DFT results

- NiTi8 (I4/mmm, #139): BLYP electronic density of states near the Fermi level (within about 0.2 eV) 1.847 states/eV per atom
- epsilon carbide (Fe3C), (0001) in-plane biaxial strain of -0.75%: GGA-PBEsol magnetic moment 1.34 μ_B/atom; vs experimental value: unstrained Fe3C (cementite, Pnma): saturation moment per atom 1.2 μB (291 K, average per Fe atom at 18 C)
- AgFe8 (I4/mmm, #139), (001) in-plane biaxial strain of -2.4%: EAM (force field) strain energy 8.413 meV per atom, ⟨σ∥⟩ (tension positive) -4.420 GPa
- Pt6TaSb (P4/mmm, #123): TM average volume per atom 16.0 Å3/atom
- FeCo3Ni3 (I4mm): DFT-LDA average volume per atom 10.1 Å3/atom
- SnNiAuAg (P3m1, #156), at p = 10 GPa: r²SCAN average volume per atom 16.1 Å3/atom
- C4H12As10S8 (P-1, #2), at p = 2 GPa: HSE06+D3 average volume per atom 16.2 Å3/atom
- NiCo (Pm-3m, #221): mBEEF formation energy from the elements 0.03 eV atom⁻¹
- IrY6O12 (R-3, #148), +3% [0001] uniaxial strain: r²SCAN largest atomic spin magnetic moment 1.675 Bohr magnetons, strain energy 6.838 meV per atom, uniaxial stress σ (positive in tension) 5.384 GPa
- face-centered cubic Rh, -1% [110] uniaxial strain: LDA (VWN) electronic density of states near the Fermi level (within about 0.2 eV) 1.313 states/eV per atom, mean carrier speed at the Fermi energy 6.098 10⁵ m/s
- V3SnO8 (P2): rMS-RPBEl reflectance at 589 nm 15.73 %, refractive index at a wavelength of 589 nm 2.306, optical constant k at λ = 589 nm 0.126, refractive index at a wavelength of 193 nm 2.157, optical constant k at λ = 193 nm 1.378
- CrCu5 (Cm): r²SCAN magnetic moment 0.00 μ_B/atom